First-principles data

compound  symmetry  method  result
GaAlAg₂S₂Te₂  P1  PET-MAD-S 1.6 (machine-learned potential)  GH 17.30 GPa; isotropic Young's modulus in the Voigt–Reuss–Hill (VRH) scheme 46.67 GPa; maximum phonon frequency at Γ (simulation cell) 406.8 cm-1; E_mix (ref. AgAlSTe and AgGaSTe, both Cc) 0.419 meV per atom; Poisson's ratio (Voigt–Reuss–Hill average) 0.349; polycrystalline P-wave velocity 3.822 km/s
GaAlNSb  Cc  GGA-PBEsol  GH 48.09 GPa; isotropic Young's modulus in the Voigt–Reuss–Hill (VRH) scheme 124.1 GPa; Poisson's ratio (Voigt–Reuss–Hill average) 0.290; polycrystalline P-wave velocity 5.474 km/s; polycrystalline transverse sound velocity 2.977 km/s
Al₄InN₅  I-4m2  MACE-MPA-0 (machine-learned potential)  GH 95.36 GPa; isotropic Young's modulus in the Voigt–Reuss–Hill (VRH) scheme 244.7 GPa; elastic stiffness c11 351.8 GPa; elastic stiffness c12 57.57 GPa; elastic stiffness c13 152.7 GPa; elastic stiffness c33 263.3 GPa
BiLaSrS  R3m  SevenNet-0 (machine-learned potential)  GH 15.44 GPa; isotropic Young's modulus in the Voigt–Reuss–Hill (VRH) scheme 41.63 GPa; elastic stiffness c11 65.93 GPa; elastic stiffness c12 35.93 GPa; elastic stiffness c13 37.97 GPa; elastic stiffness c33 55.38 GPa
CaBa₃S₄  Cmmm  GGA-PBEsol  GH 27.80 GPa; isotropic Young's modulus in the Voigt–Reuss–Hill (VRH) scheme 70.14 GPa; Poisson's ratio (Voigt–Reuss–Hill average) 0.261; polycrystalline P-wave velocity 4.584 km/s; polycrystalline transverse sound velocity 2.606 km/s
ZrZn2Ge  P4/mmm  PET-MAD-S 1.6 (machine-learned potential)  GH 56.16 GPa; isotropic Young's modulus in the Voigt–Reuss–Hill (VRH) scheme 143.3 GPa; elastic stiffness c11 185.6 GPa; elastic stiffness c12 94.40 GPa; elastic stiffness c13 68.81 GPa; elastic stiffness c33 140.3 GPa
La2YRu3Si6  C2/m  PET-OMat-S (machine-learned potential)  GH 30.09 GPa; isotropic Young's modulus in the Voigt–Reuss–Hill (VRH) scheme 82.94 GPa; maximum phonon frequency at Γ (simulation cell) 356.3 cm-1; Poisson's ratio (Voigt–Reuss–Hill average) 0.378; polycrystalline P-wave velocity 4.999 km/s; polycrystalline transverse sound velocity 2.215 km/s
Gd3ZrO  P-4m2  MACE-MPA-0 (machine-learned potential)  GH 44.82 GPa; isotropic Young's modulus in the Voigt–Reuss–Hill (VRH) scheme 114.0 GPa; Poisson's ratio (Voigt–Reuss–Hill average) 0.271; polycrystalline P-wave velocity 4.159 km/s; polycrystalline transverse sound velocity 2.330 km/s; Debye temperature derived from elastic moduli 270.4 K
Ru₂GeSn  P4/mmm  PET-OMat-S (machine-learned potential)  GH 50.91 GPa; isotropic Young's modulus in the Voigt–Reuss–Hill (VRH) scheme 139.7 GPa; elastic stiffness c11 318.2 GPa; elastic stiffness c12 103.1 GPa; elastic stiffness c13 129.2 GPa; elastic stiffness c33 282.9 GPa
ZrZnO₃  R-3  rigid-ion Morse (force field)  GH 48.01 GPa; isotropic Young's modulus in the Voigt–Reuss–Hill (VRH) scheme 130.0 GPa; elastic stiffness c11 283.7 GPa; elastic stiffness c12 117.8 GPa; elastic stiffness c13 84.32 GPa; elastic stiffness c33 214.6 GPa
SnPtTi₆  Pm-3  PET-MAD-S 1.6 (machine-learned potential)  GH 50.53 GPa; isotropic Young's modulus in the Voigt–Reuss–Hill (VRH) scheme 133.4 GPa; elastic stiffness c11 208.9 GPa; elastic stiffness c12 81.20 GPa; elastic stiffness c44 43.18 GPa; Poisson's ratio (Voigt–Reuss–Hill average) 0.320
Li₃SbSeS₃  Cm  GGA-PBEsol  GH 11.35 GPa; isotropic Young's modulus in the Voigt–Reuss–Hill (VRH) scheme 30.20 GPa; maximum phonon frequency at Γ (simulation cell) 398.1 cm-1; E_mix (ref. Li₃SbS₄ and Li₃SbSe₄, both I-42m) 0.840 meV per atom; Poisson's ratio (Voigt–Reuss–Hill average) 0.331; polycrystalline P-wave velocity 3.880 km/s